Simulation summary

| crystal | space group | method | volume [Å³/atom] |
|---|---|---|---|
| In5P2As3 | R3m | PBEsol | 27 |